Simulation summary

Compound & Space group & Functional & Result \\
\hline
radium copper oxide RaCu$_{2}$O$_{2}$ & No. 141 & r²SCAN+SOC & valence-band spin-splitting energy 0.00 meV; valence-band linear Rashba/Dresselhaus spin-splitting coefficient 0.00 eV Å; conduction band spin-splitting energy 0.00 meV; coefficient α of the linear-in-k spin splitting in the conduction band 0.00 eV Å \\
BaVSbO$_{6}$ & No. 163 & r²SCAN+SOC & valence-band spin-splitting energy 0.00 meV; valence-band linear Rashba/Dresselhaus spin-splitting coefficient 0.00 eV Å; conduction band spin-splitting energy 0.00 meV; coefficient α of the linear-in-k spin splitting in the conduction band 0.00 eV Å \\
In$_{2}$SBr & No. 12 & r²SCAN+SOC & valence-band spin-splitting energy 0.00 meV; valence-band linear Rashba/Dresselhaus spin-splitting coefficient 0.00 eV Å; conduction band spin-splitting energy 0.00 meV; coefficient α of the linear-in-k spin splitting in the conduction band 0.00 eV Å \\
Na(N$_{2}$H$_{4}$)$_{2}$(BH$_{4}$) & No. 9 & r²SCAN+SOC & valence-band spin-splitting energy 0.00 meV; conduction band spin-splitting energy 0.00 meV \\
K$_{2}$Zr(IO$_{3}$)$_{6}$ & No. 148 & r²SCAN+SOC & valence-band spin-splitting energy 0.00 meV; valence-band linear Rashba/Dresselhaus spin-splitting coefficient 0.00 eV Å; conduction band spin-splitting energy 0.00 meV; coefficient α of the linear-in-k spin splitting in the conduction band 0.00 eV Å \\
CaMgP$_{2}$Se$_{6}$ & No. 146 & r²SCAN+SOC & valence-band spin-splitting energy 36 meV; conduction band spin-splitting energy 20 meV \\
CaYCuTe$_{2}$S & No. 63 & r²SCAN+SOC & valence-band spin-splitting energy 0.00 meV; valence-band linear Rashba/Dresselhaus spin-splitting coefficient 0.00 eV Å; conduction band spin-splitting energy 0.00 meV; coefficient α of the linear-in-k spin splitting in the conduction band 0.00 eV Å \\
C$_{16}$H$_{10}$Se$_{4}$ & No. 14 & r²SCAN+SOC & valence-band spin-splitting energy 0.00 meV; valence-band linear Rashba/Dresselhaus spin-splitting coefficient 0.00 eV Å; conduction band spin-splitting energy 0.00 meV; coefficient α of the linear-in-k spin splitting in the conduction band 0.00 eV Å \\
sodium iridium cadmium hydride NaIrCdH$_{6}$ & No. 216 & r²SCAN+SOC & valence-band spin-splitting energy 15 meV; conduction band spin-splitting energy 0.00 meV \\
yttrium indium iodide YInI$_{4}$ & No. 12 & r²SCAN+SOC & valence-band spin-splitting energy 0.00 meV; valence-band linear Rashba/Dresselhaus spin-splitting coefficient 0.00 eV Å; conduction band spin-splitting energy 0.00 meV; coefficient α of the linear-in-k spin splitting in the conduction band 0.00 eV Å \\
barium molybdenum nitride BaMoN$_{3}$ & No. 12 & r²SCAN+SOC & valence-band spin-splitting energy 0.00 meV; valence-band linear Rashba/Dresselhaus spin-splitting coefficient 0.00 eV Å; conduction band spin-splitting energy 0.00 meV; coefficient α of the linear-in-k spin splitting in the conduction band 0.00 eV Å \\
LaNbO$_{4}$ (lanthanum niobate) & No. 36 & r²SCAN+SOC & valence-band spin-splitting energy 17 meV; conduction band spin-splitting energy 2 meV \\
LaTiO$_{2}$N (lanthanum titanium oxynitride) & No. 1 & r²SCAN+SOC & valence-band spin-splitting energy 0.00 meV; conduction band spin-splitting energy 0.00 meV \\
C$_{6}$H$_{12}$O$_{2}$N$_{2}$ & No. 2 & r²SCAN+SOC & valence-band spin-splitting energy 0.00 meV; valence-band linear Rashba/Dresselhaus spin-splitting coefficient 0.00 eV Å; conduction band spin-splitting energy 0.00 meV; coefficient α of the linear-in-k spin splitting in the conduction band 0.00 eV Å \\
AgBiO(SeO4) & C2/c & r²SCAN+SOC & valence-band spin-splitting energy 0.00 meV; valence-band linear Rashba/Dresselhaus spin-splitting coefficient 0.00 eV Å; conduction band spin-splitting energy 0.00 meV; coefficient α of the linear-in-k spin splitting in the conduction band 0.00 eV Å \\
(CNS$_{3}$Br)(AsF$_{6}$) & No. 2 & r²SCAN+SOC & valence-band spin-splitting energy 0.00 meV; valence-band linear Rashba/Dresselhaus spin-splitting coefficient 0.00 eV Å; conduction band spin-splitting energy 0.00 meV; coefficient α of the linear-in-k spin splitting in the conduction band 0.00 eV Å \\
C8H7KO2Se & P21/c & r²SCAN+SOC & valence-band spin-splitting energy 0.00 meV; valence-band linear Rashba/Dresselhaus spin-splitting coefficient 0.00 eV Å; conduction band spin-splitting energy 0.00 meV; coefficient α of the linear-in-k spin splitting in the conduction band 0.00 eV Å \\
potassium cadmium zinc chloride K$_{2}$CdZnCl$_{6}$ & No. 148 & r²SCAN+SOC & valence-band spin-splitting energy 0.00 meV; valence-band linear Rashba/Dresselhaus spin-splitting coefficient 0.00 eV Å; conduction band spin-splitting energy 0.00 meV; coefficient α of the linear-in-k spin splitting in the conduction band 0.00 eV Å \\
lanthanum rhodium fluoride LaRhF$_{6}$ & No. 225 & r²SCAN+SOC & valence-band spin-splitting energy 0.00 meV; valence-band linear Rashba/Dresselhaus spin-splitting coefficient 0.00 eV Å; conduction band spin-splitting energy 0.00 meV; coefficient α of the linear-in-k spin splitting in the conduction band 0.00 eV Å \\
C$_{9}$H$_{4}$OF$_{4}$ & No. 1 & r²SCAN+SOC & valence-band spin-splitting energy 0.00 meV; conduction band spin-splitting energy 0.00 meV \\
magnesium mercury chloride Mg$_{3}$HgCl$_{8}$ & No. 166 & r²SCAN+SOC & valence-band spin-splitting energy 0.00 meV; valence-band linear Rashba/Dresselhaus spin-splitting coefficient 0.00 eV Å; conduction band spin-splitting energy 0.00 meV; coefficient α of the linear-in-k spin splitting in the conduction band 0.00 eV Å \\
RbSbSe2 & P-1 & r²SCAN+SOC & valence-band spin-splitting energy 0.00 meV; valence-band linear Rashba/Dresselhaus spin-splitting coefficient 0.00 eV Å; conduction band spin-splitting energy 0.00 meV; coefficient α of the linear-in-k spin splitting in the conduction band 0.00 eV Å \\
CaSO$_{4}$·2H$_{2}$O gypsum & - & r²SCAN+SOC & valence-band spin-splitting energy 0.00 meV; valence-band linear Rashba/Dresselhaus spin-splitting coefficient 0.00 eV Å; conduction band spin-splitting energy 0.00 meV; coefficient α of the linear-in-k spin splitting in the conduction band 0.00 eV Å \\
potassium magnesium sulfide K$_{6}$MgS$_{4}$ & No. 186 & r²SCAN+SOC & valence-band spin-splitting energy 5 meV; valence-band linear Rashba/Dresselhaus spin-splitting coefficient 0.05 eV Å; conduction band spin-splitting energy 0.00 meV \\